First-principles data

We ran LAK on r2SCAN geometries on a Ga atom (bonded to 4 O; to 5 O without the defect; 2.42 Å from the defect) at an O vacancy holding one H (charge -1; as H on metal; the missing O was bonded to 1 In and 3 Ga; nearest metals Ga at 1.8 Å, Ga at 2.2 Å, In at 2.2 Å, Ga at 2.4 Å and Ga at 3.0 Å) in amorphous In-Ga-Zn oxide (In:Ga:Zn = 1:3:2) (remark: such values missed their lab check; a learned potential made the glass; metals trap two of the electrons, and in HSE06 such forms are almost never as stable as charge +1; includes a lasting rearrangement of the glass; the sign means little, as η is near 1) and found that its ⁷¹Ga NMR quadrupolar coupling parameter C_Q is 14.2 MHz.
When the reaction Al* + 3 HCl(g) + 2 NH3(g) → Al vacancy holding 3 H + AlCl3(NH3)2(g) at a top Al atom (originally bonded to 3 O) on bare a-Al2O3 (A = 1.11 nm² per surface cell) is calculated with HSE06-D3(BJ)//r2SCAN+rVV10 (remark: not checked against measurements; one patch of a glass that a learned potential made), the overall reaction energy, normalised to the number of atoms removed is -4.66 eV.
We ran DFT-HSE06 on the intralayer W interstitial in freestanding monolayer 2H-WS2 under 2% biaxial compressive strain (remark: the same atoms are lower as another defect; such sites, shapes and spins missed their lab check) and found that its net spin magnetic moment (q = +1) is 1 μB, its net spin magnetic moment (q = 0) is 0.0 μB and its net spin magnetic moment (q = -1) is 1 μB.
We ran LAK + Boltzmann transport on fluorite PtAl2(110) with a flat, clean surface ((1×1) surface cell) (remark: the same calculation in r2SCAN missed its lab check on pure metals) and found that its drift-momentum loss fraction 1 − p on electron scattering (specular = 0) is 0.353, its excess resistivity × film thickness per surface, thick-film limit, mean over current directions is 5.14 μΩ cm nm, its thickness-normalised excess resistivity Δρ·d for one surface of a thick film, current in the [1-10] direction is 4.04 μΩ cm nm, its thickness-normalised excess resistivity Δρ·d for one surface of a thick film, current in the [001] direction is 6.26 μΩ cm nm, its diffuse scattering fraction 1 - p before relaxation (0 for specular scattering) is 0.260 and its surface-scattering contribution to the resistivity–thickness product per surface, thick-film limit, for fully diffuse scattering (p = 0) is 14.56 μΩ cm nm.
When 1H-TaS2 monolayer, free-standing, with one top-side S point vacancy and one Al atom (adsorbed from below) is calculated with rev-vdW-DF2 (remark: the same calculation in r2SCAN+rVV10 missed its lab check), the z − z_mid, with z_mid the mid-plane of the sheet is -3.17 Å.
We ran DFT-r2SCAN on the 10 non-hydroxyl O atoms (those within 4 Å of the defect) at interstitial H (charge -1; as a hydroxyl; nearest metals Zn at 2.5 Å, In at 2.7 Å, Zn at 2.7 Å, Ga at 3.0 Å and Zn at 3.2 Å) in low-density amorphous structure of InGaZnO4 at 5.24 grams per cubic centimetre (remark: not checked against measurements; a learned potential made the glass; metals trap two of the electrons, and in HSE06 such forms are almost never as stable as charge +1; includes a lasting rearrangement of the glass; without the cell's charged background, about 0.2 eV higher per unit of positive charge) and found that its average O 1s XPS binding-energy shift (initial-state approximation, referenced to the same atoms without the defect) is -0.14 eV.
We ran RPBE + defect scattering theory on Cl substituting for Nb in an off-center position in cubic Nb (space group Im-3m, No. 229) and found that its Δρ0/c in the dilute limit is 6.01 μΩ cm per at.%.
When the Σ17 (223)[1-10] symmetric tilt grain boundary in fcc Cu is calculated with DFT-r2SCAN (remark: not checked against measurements; may depend on the cell's size), the separation energy is 2.77 J/m².
We ran transition-state theory on r2SCAN+rVV10 on the reaction O-H* + HfCl4 → O-HfCl3* + HCl at a full inhibitor layer of ethanol (bound by EtOH + OH* → C2H5O* + H2O; 4.5 per nm²), less one molecule per cell, on hydroxylated ZrO2(-111) in the monoclinic phase, with 4.5 bridging OH/nm² (surface cell area 1.33 nm², p = 10 Pa) (remark: not checked against measurements; from a constrained structure, not a true saddle; the true top may be higher; with estimated vibrations) and found that its log10(r_net / s⁻¹) per site at 150 °C, competing reactions neglected is 3.0, its log10(r_net / s⁻¹) per site at 250 °C, competing reactions neglected is 4.1 and its log10(r_net / s⁻¹) per site at 350 °C, competing reactions neglected is 4.1.
We ran r2SCAN+rVV10 on (Al, V) co-doped rutile TiO2 with 1 Al and 1 V on Ti sites in 8 formula units (most favorable arrangement found, P1 symmetry, no external stress) (remark: not checked against measurements) and found that its effective co-ordination number of vanadium is 4.4, its max. V displacement from ideal site is 0.27 Å, its average bond length dav of Al is 1.913 Å, its minimum first-shell bond length R_min of Al is 1.876 Å, its effective co-ordination number of aluminum is 6 and its max. Al displacement from ideal site is 0.03 Å.
When the SiHN(C(CH3)(NCH(CH3)2))(CH(CH3)2) surface species on (111)-oriented, Ni/Si-terminated NiSi is calculated with rev-vdW-DF2 (remark: the surface itself rearranges), the r(Si–H) within the adsorbate is 1.55 Å.
We ran optB88-vdW//rev-vdW-DF2 on the CH2NC(CH3)NC* + O* → CHNC(CH3)NC* + OH* step on the (10-15) surface of Ru (remark: the same calculation in rev-vdW-DF2 missed its lab check) and found that its barrier height from the separately adsorbed reactants is 1.81 eV.
When benzotriazole adsorbed on Co(0001), with a full layer of H in fcc hollows (adsorbed without dissociation, 1.19/nm²) is calculated with vdW-DF2 (remark: not checked against measurements), the binding energy to the surface (negative if bound) is -0.60 eV.
When the reaction SiF3* → SiF2* + F* on Si-terminated NbSi2(10-12) is calculated with RPBE//rev-vdW-DF2 (remark: the top lies below the separated reactants or products), the activation barrier relative to the adsorbed reactant is 0.24 eV.
When a Cl atom (in C2H6ClSi; bonded to Si) of reacted SiMe2Cl2 (split into C2H6ClSi (on Si) and Cl (on Si)) on clean Si(100)-p(2×2) with buckled dimers (0.85 nm⁻² coverage) is calculated with HSE06 ΔSCF on r2SCAN+rVV10 geometries (remark: not checked against measurements; other products may be lower), the core-level Cl 2p3/2 binding-energy shift (relative to Cl bonded to Si in gaseous SiMe2Cl2) is -1.42 eV.
When the reaction O-H* + MoOCl4 → O-MoCl4(OH)* on amorphous Si2N2O with 1.7 NH2, 3.4 OH and 3.4 NH per nm² (1.18 nm² cell) is calculated with optB88-vdW//r2SCAN+rVV10 (remark: not checked against measurements; its edge-sharing tetrahedra may be unusually reactive; one patch of a glass that a learned potential made; the product is barely a minimum; the slab has a lower form), the reaction energy with the products still adsorbed, referenced to the separated reactants is -0.53 eV.
We ran harmonic transition-state theory on optB88-vdW//rev-vdW-DF2 on the surface reaction SiCl3CH2CHCH2* → SiCl2CH2CHCH2* + Cl* on the Ni-terminated δ-Ni2Si(100) surface (axes b < a < c) (remark: the same calculation in rev-vdW-DF2 missed its lab check on barriers) and found that its log10 of the rate constant of the forward reaction in s⁻¹ at 200 °C is 8.1, its log10 of the rate constant of the forward reaction in s⁻¹ at 300 °C is 8.8, its log10 of the rate constant of the forward reaction in s⁻¹ at 400 °C is 9.3, its log10 of the backward rate constant in site⁻¹ s⁻¹ at 300 °C and unit coverages is -0.8 and its log10 of the reactive sticking probability at 300 °C is 0.0.
We ran HSE06 on r2SCAN geometries on an O atom (bonded to 3 In and 1 Ga; 3.43 Å from the defect) at interstitial H (charge -1; as a hydroxyl; nearest metals Ga at 2.4 Å, In at 2.5 Å, Ga at 2.6 Å, In at 2.6 Å and In at 2.7 Å) in amorphous indium-gallium oxide (2:1 In:Ga) (remark: such values missed their lab check; a learned potential made the glass; metals trap two of the electrons, and in HSE06 such forms are almost never as stable as charge +1; the sign means little, as η is near 1) and found that its C_Q(¹⁷O) is 1.83 MHz.
We ran harmonic transition-state theory on RPBE//rev-vdW-DF2 on the H-transfer step from adsorbed CH2C(O)O to the Ir(211) surface, CH2C(O)O* → CHC(O)O* + H* and found that its log10 of the rate constant of the forward reaction in s⁻¹ at 200 °C is 11.3, its log10 of the rate constant of the forward reaction in s⁻¹ at 300 °C is 11.8, its log10 of the rate constant of the forward reaction in s⁻¹ at 400 °C is 12.1 and its log10 of the backward rate constant in site⁻¹ s⁻¹ at 300 °C and unit coverages is 10.4.
We ran rev-vdW-DF2 on SiN_ads → N_ads + Si_ads on the (211) surface of rhodium and found that its r(N···Si) of the scissile bond in the transition structure is 2.73 Å, its imaginary frequency of the transition state (magnitude, rigid slab) is 172 cm-1, its Q_ads^TS (Bader, net) is 0.12 e and its ZPE correction to the forward barrier is -0.03 eV.
When the reaction Co(acac)2(g) + 2/3 Si3H8(g) → CoSi2(s) + 3 C2H2(g) + 4 CO(g) + 20/3 H2(g) (acac: acetylacetonate) is calculated with ωB97M-V with measured sublimation enthalpies and rev-vdW-DF2's formation energy of the solid (remark: this method missed its lab check), the ΔHr at 298 K is 8.92 eV.
When one H2 molecule in hybrid organosilica glass (SiCOH) with CH2 substituted for one in four bridging oxygens (simulation cell Si32C16O48H32) (at the bottleneck of one simulation cell, centered 1.87 Å from the nearest atom of the unperturbed glass, shortest guest–host contact H···H 1.93 Å) is calculated with PBE0-D3(BJ) on r2SCAN+rVV10 geometries (remark: not checked against measurements; the glass is a bond-switching model), the activation energy of permeability (peak of the lowest-barrier path across the glass, gas-phase reference) is 0.04 eV and the diffusion activation energy ED (maximum along the most favourable pathway through the glass, measured from the most stable site) is 0.16 eV.
When the reaction N2H4* → NH2NH* + H* on Mo(110) precovered with 1.7 PhEt per nm² (1.75 nm² cell, PhEt: ethylbenzene) is calculated with rev-vdW-DF2 (remark: this method missed its lab check on clean surfaces' barriers; the search may have missed a lower arrangement of the layer), the activation barrier relative to the adsorbed reactant is 0.44 eV and the reverse Ea relative to isolated adsorbed products is 1.89 eV.
We ran r2SCAN+rVV10 on the reaction O-[C2H6ClSi]* + MoO2Cl2 → O-MoOCl2(O[C2H6ClSi])* at a full inhibitor layer of dichlorodimethylsilane (bound by SiMe2Cl2 + H* → SiC2H6Cl* + HCl; 2.8 per nm²), less one molecule per cell, on amorphous SiO2 with 4.1 OH per nm² (1.45 nm² cell) (remark: not checked against measurements; an unconfirmed saddle; one patch of a glass that a learned potential made; the slab has a lower form) and found that its ΔE‡ relative to the separated reactants is 1.20 eV and its activation barrier from the adsorbed state is 1.90 eV.
When the breaking of the germanium–germanium bond in GeH(SiH3)2-GeH3 (a molecular model of SiGe) by the HF2⁻ ion in water (3 more waters included explicitly, 1 mol dm⁻³ etchant, proceeds directly with no adduct) is calculated with LC-ωPBE-D3(BJ)/SMD//B3LYP-D4 (remark: this method missed its lab check), the Gibbs free energy of the reactant complex relative to the separated reactants at 25 °C is 28.5 kJ/mol, the free energy of TS1 (forming Ge-F, breaking Ge-Ge) relative to isolated reactants at 25 °C is 183.3 kJ/mol, the intermediate free energy referenced to the free reactants (bond broken, entering group bonded to the centre, 25 °C) is 171.4 kJ/mol and the Gibbs free energy of the product complex relative to the separated reactants at 25 °C is 52.0 kJ/mol.
When an isolated pair of neutral Si and As atoms (lowest electronic state found) is calculated with scalar-relativistic r2SCAN, the highest occupied molecular orbital (HOMO) energy at r = 0.2 Å is -4.62 eV, the highest occupied molecular orbital (HOMO) energy at r = 0.25 Å is -3.58 eV, the highest occupied molecular orbital (HOMO) energy at r = 0.3 Å is -3.45 eV, the highest occupied molecular orbital (HOMO) energy at r = 0.35 Å is -3.63 eV, the highest occupied molecular orbital (HOMO) energy at r = 0.4 Å is -3.33 eV and the highest occupied molecular orbital (HOMO) energy at r = 0.45 Å is -2.46 eV.
We ran HSE06 ΔSCF on r2SCAN geometries on the nearest metal to an H on metal at an O vacancy holding one H (charge +1) in a-In–Ga–Zn–O with cation ratio In:Ga:Zn = 1:2:1 (remark: not checked against measurements; a learned potential made the glass; without the cell's charged background, about 0.2 eV higher per unit of positive charge; some sites include a lasting rearrangement of the glass) and found that its average Ga 2p binding energy shift for 8 sites occupied by Ga, with respect to the Ga average in the defect-free film is -0.01 eV, its min. ΔBE(Ga 2p) (8 Ga sites, vs. mean Ga BE of the defect-free film) is -0.37 eV and its highest gallium 2p binding-energy shift among the 8 sites occupied by gallium, with that element's mean in the defect-free film taken as zero is 0.18 eV.
When an In atom (neighbours O at 2.09, 2.13, 2.15, 2.18 and 2.19 Å; nearest metal In at 3.24 Å; 2.34 Å from the defect) at an O vacancy (charge +1; the missing O was bonded to 3 In; nearest metals In at 2.1 Å, In at 2.2 Å, In at 2.3 Å, Ga at 3.0 Å and Ga at 3.4 Å) in a-In–Ga–Zn–O with cation ratio In:Ga:Zn = 3:2:1 is calculated with DFT-r2SCAN (remark: a learned potential made the glass; it may ionize in a larger cell; this form is never the stable one in HSE06), the s-orbital spin population in the atom's PAW sphere is 0.006 electrons, the p-electron spin moment of the atom within its PAW sphere is 0.005 electrons and the net spin of d character in the atom's projector augmented-wave sphere is 0.003 electrons.
We ran ωB97M-V//ωB97X-D3(BJ) on the ionizing electron–Co(SiCl3)(CO)3 collision in the gas phase that yields the Co(SiCl3)(CO)2 cation, a neutral CO fragment and 2 free electrons (remark: not checked against measurements; far from the other functionals; the double hybrid and the other functionals disagree) and found that its reaction threshold energy from thermochemistry at 0 K is 8.21 eV.
We ran HSE06-D3(BJ)//r2SCAN+rVV10 on the reaction H2S(g) → SH* + H* (dissociative adsorption; SH goes to the Ga atom and H to the As atom) at a threefold atom at the trench's edge and the dimer atom that it bears (bare Ga and bare As) on clean (001) surface of GaAs in the β2(2×4) structure (lateral cell area of 2.55 nm²) (remark: r2SCAN+rVV10 missed its lab check on barriers) and found that its activation energy from the adsorbed state is 0.81 eV, its ΔETS with reactants at infinite separation as reference is -0.08 eV and its ΔE‡_rev is 1.11 eV.
When Gd-doped wurtzite AlN with Gd on 8.33% of cation sites ((0001) epitaxial film, 0% biaxial strain, alloy modeled by one Al44Gd4N48 SQS) is calculated with DFT-PBEsol (remark: not checked against measurements), the lattice parameter a is 3.176 Å and the lattice constant c is 5.039 Å.
We ran HSE06 (partly with r2SCAN force constants) + T-matrix and Boltzmann transport on the point defect N_i in diamond (C) (+1 charge state, 1 × 10²⁰ defects per cm³, excluding phonon scattering by free carriers) (remark: the same calculation in r2SCAN missed its lab check on dopants that give free carriers; from a small supercell, whose images affect the defect strongly) and found that its κL (300 K, massless defect, IFC perturbation only) is 614 W m⁻¹ K⁻¹.